We ran PBEsol on r2SCAN geometries on vacancy-assisted Pd migration in titanium trialuminide [I4/mmm] (Al-site species + V_Al pair, chemical-potential range cut off by elemental precipitation or spontaneous vacancies, stability against other compounds not imposed) (remark: the same calculation in r2SCAN missed its lab check; diffusion in real samples may be far faster) and found that its Ti-rich activation energy for diffusion via equilibrium vacancies is 3.01 eV and its Al-rich activation energy for diffusion via equilibrium vacancies is 3.55 eV.
We ran RPBE on r2SCAN geometries on vacancy-assisted Ni migration in hafnium nitride [Fm-3m] (Hf-site species + V_Hf pair, chemical-potential range cut off by elemental precipitation or spontaneous vacancies, stability against other compounds not imposed) (remark: the same calculation in r2SCAN missed its lab check; diffusion in real samples may be far faster) and found that its Hf-rich activation energy for diffusion via equilibrium vacancies is 3.40 eV and its N-rich activation energy for diffusion via equilibrium vacancies is 2.64 eV.
When vacancy-assisted La migration in rhodium metal [Fm-3m] (occupying the Rh lattice site, associated with a missing Rh atom) is calculated with RPBE on r2SCAN geometries (remark: the same calculation in r2SCAN missed its lab check on differences between solutes), the Ea for diffusion, equilibrium cv is 2.52 eV and the activation energy for diffusion with a frozen-in vacancy concentration is 0.77 eV.
When vacancy-assisted Sn migration in AlTiN2 [I41/amd] (ordered compound, not a random alloy, X_N–V_N pair (X = migrating atom)) is calculated with RPBE on r2SCAN geometries (remark: the same calculation in r2SCAN missed its lab check; diffusion in real samples may be far faster), the activation energy of diffusion with equilibrium vacancies, referenced to N2 is 4.97 eV.
When vacancy-assisted Cu migration in Nb4N3 [I4/mmm] (Nb-site species + V_Nb pair, chemical-potential range cut off by elemental precipitation or spontaneous vacancies, stability against other compounds not imposed) is calculated with PBEsol on r2SCAN geometries (remark: the same calculation in r2SCAN missed its lab check; diffusion in real samples may be far faster), the Nb-rich activation energy for diffusion via equilibrium vacancies is 5.42 eV and the N-rich activation energy for diffusion via equilibrium vacancies is 3.38 eV.
When vacancy-assisted Ni migration in ruthenium aluminide [Pm-3m] (Ru-site species + V_Ru pair, chemical-potential range cut off by elemental precipitation or spontaneous vacancies, stability against other compounds not imposed) is calculated with r2SCAN (remark: this method missed its lab check; diffusion in real samples may be far faster), the Ru-rich activation energy for diffusion via equilibrium vacancies is 3.96 eV and the Al-rich activation energy for diffusion via equilibrium vacancies is 2.53 eV.
We ran r2SCAN on Cu migration by the vacancy mechanism in Ta2N [P-31m] (on Ta's site, paired with a vacancy of Ta, rich limits set by the pure elements or spontaneous vacancies, ignoring other compounds) (remark: this method missed its lab check; diffusion in real samples may be far faster) and found that its Ta-rich activation energy for diffusion via equilibrium vacancies is 5.71 eV and its N-rich activation energy for diffusion via equilibrium vacancies is 4.17 eV.
We ran PBEsol on r2SCAN geometries on Ag migration by the vacancy mechanism in MoN [Pnma] (on Mo's site, paired with a vacancy of Mo, axes b < c < a, rich limits set by the pure elements or spontaneous vacancies, ignoring other compounds) (remark: the same calculation in r2SCAN missed its lab check; the perfect host can distort, which makes this less sure; a structure wasn't relaxed in its final electronic state; diffusion in real samples may be far faster) and found that its Mo-rich activation energy for diffusion via equilibrium vacancies is 3.82 eV and its N-rich activation energy for diffusion via equilibrium vacancies is 2.75 eV.